Calculated properties

## β-Ga2O3 (C2/m, No. 12), substitutional Sr on the Ga site, charge +2, spin 3/2, on the Ga site with 6 O at a mean 2.00 Å, about Cs symmetry, nucleus: O with 3 Ga at 1.87 to 2.09 Å, 2.33 Å from the atom with the most spin, mean of 2 alike
r²SCAN on HSE06 geometries results
remark: a lower, rearranged state exists; a state with opposed spins is lower; the ground state is unsure; in a test radical the isotropic part was over 25% off the all-electron value
isotropic part of the ¹⁷O hyperfine tensor: -29.3 MHz
anisotropic ¹⁷O hyperfine coupling constant b (A∥ = a + 2b): -20.4 MHz

## reaction Rh(cyclo[CCH2CH2CHCHCH2CH2CH])(acac)* → Rh(acac)* + cyclo[CCH2CH2CHCHCH2CH2CH]* on Rh(100), acac: acetylacetonate
r²SCAN+rVV10//rev-vdW-DF2 results
remark: the same calculation in rev-vdW-DF2 missed its lab check; a much lower path may exist; DFT didn't follow the whole path
forward activation barrier from the adsorbed reactant: 1.45 eV

## Sn-substituted Pca2₁ Hf0.5Zr0.5O2, 6.25% of cation sites, (111) thin film, in-plane biaxial strain +2%, one Hf15Zr15Sn2O64 quasirandom supercell, homogeneous ferroelectric switching along the Pbcm path in which O²⁻ penetrates the cation planes
LDA results
remark: not checked against measurements
energy barrier to polarisation reversal, ΔEb: 169.7 meV per formula unit
energy of the switched state referenced to the as-built state, dopants staying on the same sites: 3.6 meV per formula unit
spontaneous polarization Ps (half the switched charge along c): 71.9 μC/cm²

## RuTi (Pm-3m, No. 221), Sc diffusion by exchange with a vacancy, from substitutional Sc on the Ru sublattice plus an Ru vacancy, the most stable pair having Sc on an Ti site
PBEsol on r²SCAN geometries results
remark: the same calculation in r2SCAN missed its lab check; a structure wasn't relaxed in its final electronic state; may not be converged with the cell's size; an upper bound
activation energy of diffusion at a fixed vacancy concentration: 3.86 eV

## CH3* → CH2* + H* reaction on CH3-precovered (7.7 CH3/nm²) CoAl(110) with Al/Co termination, 0.91 nm² surface supercell
RPBE//rev-vdW-DF2 results
remark: not checked against measurements; the program warned about an electronic state
reaction energy at infinite separation of the adsorbed species: 0.21 eV

## F-adsorbed Au(100) (θ = 3.0 F/nm², initially adsorbate-free surface), reaction 1/2 F2(g) → F(surface), surface unit cell of 1.34 nm²
RPBE//r²SCAN+rVV10 results
remark: r2SCAN+rVV10 missed its lab check
average reaction energy from zero to this coverage: -1.68 eV
avg. reaction energy, initial coverage 0.7 nm⁻², final coverage as stated: -1.70 eV

## HfO2 film on the Si(001) substrate, O atom (bonded to 3 Hf at 1.95 to 2.78 Å; 2.6 Å from the defect's centre; 7.2 Å into the amorphous HfO2 from the interface) at an O vacancy (charge +2; 5.3 Å into the amorphous HfO2 from the interface) in a stack
r²SCAN ΔSCF on HSE06 geometries results
remark: atoms' shifts narrowly missed their lab check; one small model of the interface; includes a wider rearrangement of the stack; atoms move off their sites; the defect has rebonded away from its first site; not converged with the cell's size
ΔEB(O 1s) referenced to the average line position inside the a-HfO2 layer without the defect: 0.02 eV

## Ta2N (P-31m, No. 162), Sb solute, chemical-potential range limited by precipitation of the pure elements or by vacancies forming spontaneously, without other compounds as competing phases
r²SCAN results
remark: not checked against measurements
equilibrium activation energy for diffusion by the interstitial mechanism, relative to its most stable site (Ta-rich limit): 5.83 eV
equilibrium activation energy for diffusion by the interstitial mechanism, relative to its most stable site (N-rich limit): 7.37 eV